First-principles data

Formula  Space group  Case  Functional  Remark  Result
cadmium sulphide (CdS)  No. 186  WZ, (0001)[1-100] shear loading, other σij = 0  HSE06 on r2SCAN geometries  the same calculation in r2SCAN missed its lab check  ideal shear strength (estimated at r2SCAN's peak strain) 3.33 GPa
titania (TiO2)  No. 136  rutile-type lattice, shear plane (010), shear direction [001], with relaxation of all other stresses  RPBE  the same calculation in r2SCAN missed its lab check; in r2SCAN an instability sets in before the peak  ideal shear strength (first peak of the true stress) 24.0 GPa
Ti2AlN (titanium aluminum nitride)  No. 194  MAX phase, relaxed shear along [-12-10] on (10-10)  r2SCAN  this method missed its lab check  ideal shear strength (first peak of the true stress) 22.2 GPa; ratio of the ideal strength to the shear modulus 0.168
silicon carbide (SiC)  No. 216  fully relaxed (001)[100] shear deformation  RPBE  the same calculation in r2SCAN missed its lab check; the crystal gives way abruptly  ideal shear strength (first peak of the true stress) 59.4 GPa
gallium antimonide (GaSb)  No. 216  (111)[11-2] shear with a fixed superimposed hydrostatic pressure of 8 GPa, other stresses relaxed to their hydrostatic values, stress and strain in excess of the hydrostatic preload  HSE06 on r2SCAN geometries  not checked against measurements; a rough estimate, from a coarse k-mesh  ideal shear strength (estimated at r2SCAN's peak strain) 3.47 GPa
germanium (Ge)  No. 227  ordered alloy with In substituting for 1 of 16 Ge atoms, charge-neutral Ge15In cell with F-43m symmetry, sheared on the (111) plane in the [11-2] direction, remaining stresses relaxed to zero  PBEsol  not checked against measurements; earlier instabilities weren't tested  ideal shear strength (first peak of the true stress) 4.13 GPa; engineering shear strain at the peak stress 24.5 %; change in the ideal shear strength from the pure host's -12.8 %
ZrS2  P-3m1  1T polytype, in shear on (0001) along [-1100], other stresses relaxed  optB88-vdW  the same calculation in r2SCAN+rVV10 missed its lab check; the indices depend on the axes' setting, which may be turned 180° about c from the usual one  ideal shear strength (first peak of the true stress) 0.85 GPa
table salt (NaCl)  No. 225  fully relaxed (111)[11-2] shear deformation  r2SCAN  this method missed its lab check; in r2SCAN an instability sets in before the peak  ideal shear strength (first peak of the true stress) 5.21 GPa; ratio of the ideal strength to the shear modulus 0.267
lithium fluoride (LiF)  No. 225  fully relaxed (001)[110] shear deformation  PBEsol  the same calculation in r2SCAN missed its lab check  ideal shear strength (first peak of the true stress) 9.43 GPa
InP  F-43m  ordered alloy with Si on 1 of 8 P sites, neutral In8P7Si cell of symmetry F-43m, in shear on (111) along [11-2], other stresses relaxed  PBEsol  not checked against measurements; earlier instabilities weren't tested  ideal shear strength (first peak of the true stress) 3.70 GPa; engineering shear strain at the peak stress 33.5 %; change in the ideal shear strength from the pure host's -6.9 %
rhenium (Re)  No. 194  fully relaxed (0001)[2-1-10] shear deformation  PBEsol  the same calculation in r2SCAN missed its lab check; in r2SCAN the structure is unstable, or nearly so, even before it's strained; earlier instabilities weren't tested  ideal shear strength (first peak of the true stress) 18.2 GPa
silicon dioxide (SiO2)  No. 92  α-cristobalite, shear on (010) along [100], other stresses relaxed  r2SCAN  this method missed its lab check; in r2SCAN an instability sets in before the peak; the crystal gives way abruptly  ideal shear strength (first peak of the true stress) 17.0 GPa
Ni3Sn4 intermetallic  No. 12  Ni3Sn4-type structure, axes b < c < a, β = 105°, in shear on (001) along [010], other stresses relaxed  RPBE  the same calculation in r2SCAN missed its lab check  ideal shear strength (first peak of the true stress) 7.29 GPa
VAl3  I4/mmm  D022 structure, in shear on (001) along [010], other stresses relaxed  PBEsol  the same calculation in r2SCAN missed its lab check; in r2SCAN an instability sets in before the peak  ideal shear strength (first peak of the true stress) 17.5 GPa
zinc telluride (ZnTe)  No. 216  fully relaxed (111)[-1-12] shear deformation  RPBE  the same calculation in r2SCAN missed its lab check  ideal shear strength (first peak of the true stress) 4.98 GPa